crystal	symmetry	case	functional	computed band gap E_g [eV]	observed
tetragonal AlNi2Ti	I4/mmm	-	PBEsol+DMFT	0.00	AlNi2Ti (Heusler, Fm-3m): band gap 0 eV (a metal, no gap)
Mg4ZnO5	R-3m	+0.8% biaxial strain in the (0001) plane	DFT-HSE06	5.23	-
orthorhombic AlSc2YN4	Pmmm	-	PBE0	1.93	-
cubic ordered Al0.75In0.25As	P-43m	3 GPa	GLLB-SC	2.52	-